DFT results

Crystal & Space group & Case & Functional & Result \\
\hline
hexagonal Ge₂IrMg₄Rh & P6̄m2 & - & PBEsol & N(E) within ~0.2 eV of E_F 0.293 states/eV per atom; modulus of rigidity (Hill average) 59.87 GPa; isotropic Young's modulus in the Voigt–Reuss–Hill (VRH) scheme 150.6 GPa; C11 222.7 GPa; C12 109.5 GPa; C13 45.01 GPa \\
tetragonal Pd₂Sc₂Sn & P4/mbm & - & PET-OMat-S (machine-learned potential) & modulus of rigidity (Hill average) 36.47 GPa; isotropic Young's modulus in the Voigt–Reuss–Hill (VRH) scheme 97.38 GPa; C11 149.4 GPa; C12 73.21 GPa; C13 79.23 GPa; C33 125.4 GPa \\
orthorhombic BiIn₂Ti₅ & Fmmm & - & r2SCAN & a-axis lattice constant 5.950 Å; lattice constant b 5.952 Å; c lattice constant 16.95 Å; crystallographic density D_x 7.500 g cm⁻³; mean nearest-neighbour distance 2.966 Å; average distance from Bi to its 12 nearest neighbors 2.967 Å \\
tetragonal MgNi₂O₄ & I4₁/amd & Ca substituting for Mg (Ca(Mg)), 1 of 4 replaced & r2SCAN & net spin magnetisation per cell 8 μB; largest local magnetic moment (spin contribution) 0.896 μB \\
tetragonal CuInSiTe₄ & I4̄ & S substituting for Te (S(Te)), 1 of 20 replaced & r2SCAN & substitution energy E_sub -0.60 eV \\
rhombohedral As₂Ba₃O₈ & R3̄m & P substituting for O (P(O)) (2-fold site), 1 of 16 replaced & r2SCAN & a-axis lattice constant 5.799 Å; c lattice constant 22.08 Å; average distance from the dopant site to its nearest neighbor 2.175 Å; ΔV/V (per-atom volumes) 4.165 % \\
orthorhombic Al₇GaN₈ & Fmm2 & neutral Al vacancy (V(Al)) (site 2 of 4), supercell of 48 atoms & HSE12 & computed largest energy gap near the Fermi level 3.488 eV; net spin magnetisation per cell 1 μB; largest local magnetic moment (spin contribution) 0.522 μB \\
trigonal AgMnSe₂ & P3̄m1 & neutral Se vacancy (V(Se)), supercell of 36 atoms & r2SCAN & N(E) within ~0.4 eV of E_F 0.368 states/eV per atom; electron spin polarization in an energy window around E_F 77.63 %; net spin magnetisation per cell 36.48 μB; largest local magnetic moment (spin contribution) 4.272 μB \\